First-principles data

## TiTaN2 (I41/amd), Cr on Ta's site, an ordered alloy
r²SCAN results
Cr Bader charge: 1.54 e
magnetic moment on the Cr atom: 2.38 μB
Ω_rel: -2.5 Å3
shortest chromium-nitrogen distance: 2.06 Å

## NiAl (Pm-3m), Cr on Al's site
r²SCAN results
Cr Bader charge: 0.67 e
magnetic moment on the Cr atom: 3.08 μB
Ω_rel: 1.5 Å3
shortest chromium-nickel distance: 2.53 Å
shortest chromium-aluminum distance: 2.83 Å

## bare Ru(0001), Cr atom (bonded to 6 C, and to 3 Ru of the surface) of intact adsorbed Cr(CO)6, coverage 0.99 per nm²
r2SCAN on r2SCAN+rVV10 geometries results
remark: at best metastable, as a reacted form is lower
ground-state q_Bader(Cr): 1.19 e
Cr Bader charge (core-hole state, incl. hole charge): 0.93 e
ΔN_Bader of the adsorbate (core-hole state minus ground state, overestimates charge transfer): 0.92